{"compound": "CsTaNiS3", "space_group": "P2_1/m", "method": "DFT (r2SCAN)", "reflectance (450 nm) [%]": 25, "reflectance (550 nm) [%]": 29, "reflectance (633 nm) [%]": 27, "reflectance (650 nm) [%]": 28}
{"compound": "ordered Hf0.5Zr2.5Si2", "space_group": "P4/m", "method": "DFT (r2SCAN)", "absorption of a small sphere in water (400 to 700 nm) [μm²/μm³]": 14, "absorption of a small sphere in water (700 to 1350 nm) [μm²/μm³]": 6.0}
{"compound": "MgHfNiIr", "space_group": "F-43m", "system": "193Ir Mössbauer spectrum", "method": "DFT (r2SCAN)", "isomer shift against Ir metal (Ir) [mm/s]": 1.78, "quadrupole splitting (Ir) [mm/s]": 0.00}
{"compound": "BeInAlSe4", "space_group": "I-4", "method": "DFT (r2SCAN)", "electron effective mass [electron masses]": 0.26}
{"compound": "Hf3NiPd2Al3", "space_group": "P-62m", "method": "DFT (r2SCAN)", "states at the Fermi level per eV per atom of its element (Hf 5d)": 0.38, "states at the Fermi level per eV per atom of its element (Ni 3d)": 0.19, "states at the Fermi level per eV per atom of its element (Pd 4d)": 0.12, "states at the Fermi level per eV per atom of its element (Al 3p)": 0.11}
{"compound": "potassium calcium bromide", "space_group": "Pnma", "method": "r2SCAN+rVV10", "electrons per atom (filled shells, K 3p)": 6.0, "band centre from the valence band top (filled shells, K 3p) [eV]": -11.54, "electrons per atom (filled shells, Br 4p)": 5.8, "band centre from the valence band top (filled shells, Br 4p) [eV]": -0.89}
{"compound": "lorenzenite (Na2Ti2Si2O9)", "method": "DFT (r2SCAN)", "field gradient Vzz (Na) [×10²¹ V/m²]": -0.72, "field gradient's asymmetry (Na)": 0.87, "quadrupole coupling size (Na) [MHz]": 1.81, "highest NQR line (Na) [MHz]": 1.01, "field gradient Vzz (Ti) [×10²¹ V/m²]": 3.15, "field gradient's asymmetry (Ti)": 0.45}
{"compound": "Y3Cu2Al", "space_group": "P4/mmm", "method": "DFT (r2SCAN)", "elastic constant (C11) [GPa]": 113, "elastic constant (C12) [GPa]": 45.6, "elastic constant (C13) [GPa]": 54.3, "elastic constant (C33) [GPa]": 108, "elastic constant (C44) [GPa]": 42.2, "elastic constant (C66) [GPa]": 47.2}